DFT results

Calculations on Ga3AuPd4La2 (P-4m2) with r²SCAN yield a formation energy of -0.81 eV per atom.

Calculations on Sr2GaSiP (P21/m) with r2SCAN+rVV10 yield a formation energy of -0.78 eV per atom.

With r²SCAN, we obtain for NiCa4 (Pm-3m) a formation energy of 0.00 eV per atom.

Calculations on PbCd2SiAs4 (I-4) with r2SCAN+rVV10 yield a formation energy of -0.10 eV per atom.

Calculations on AmKSe4 (P4/nbm) with r2SCAN+rVV10 yield a formation energy of -1.21 eV per atom.

With r2SCAN+U, we obtain for URb2I5Cl (I4mm) a formation energy of -1.53 eV per atom.

Calculations on La3Ca2Ge3 (P6_3/mcm) with r²SCAN yield a formation energy of -0.84 eV per atom.

With r2SCAN+rVV10, we obtain for Bi3Te2Se2 (C2/m) a formation energy of -0.21 eV per atom.

With r²SCAN, we obtain for LaPt (Pnma) a formation energy of -1.27 eV per atom. Experiment gives LaPt (Cmcm) a formation enthalpy of -199 kJ/mol (298 K, high temperature calorimetry).

With r2SCAN+U+rVV10, we obtain for K4TlMn3Br12 (Im-3m) a formation energy of -1.40 eV per atom.

With r2SCAN+rVV10, we obtain for Sn2La5NTe (P4/mmm) a formation energy of -1.23 eV per atom.

Calculations on Sn3Ca (P4mm) with r²SCAN yield a formation energy of -0.36 eV per atom. Experimentally, Sn3Ca (Pm-3m) has a formation enthalpy of -180 kJ/mol.

Calculations on ZnCu14Pd (Amm2) with r²SCAN yield a formation energy of -0.04 eV per atom.

Calculations on AlRb2BS4 (Fddd) with r2SCAN+rVV10 yield a formation energy of -1.20 eV per atom.

Calculations on FeMn (Pmma) with r²SCAN yield a formation energy of 0.14 eV per atom.

With r²SCAN, we obtain for MgNb4Ru5 (P4/mmm) a formation energy of -0.30 eV per atom.

With r²SCAN, we obtain for CsPrSiO4 (P21/m) a formation energy of -3.06 eV per atom.

Calculations on RhCu6Au2 (P6/mmm) with r²SCAN yield a formation energy of 0.05 eV per atom.

With r2SCAN+rVV10, we obtain for PuPa3K4Te8 (R-3m) a formation energy of -1.24 eV per atom.

With r2SCAN+rVV10, we obtain for HfPbCl6 (P-31c) a formation energy of -1.89 eV per atom.

With r2SCAN+rVV10, we obtain for PbCs2As2S6 (P-3m1) a formation energy of -0.67 eV per atom.

Calculations on Mg2Ag4In3 (R-3m) with r²SCAN yield a formation energy of -0.14 eV per atom.

Calculations on MgPb2O2Cl2 (C2/m) with r2SCAN+rVV10 yield a formation energy of -1.84 eV per atom.

Calculations on Al5As3S3 (Pmm2) with r²SCAN yield a formation energy of -0.88 eV per atom.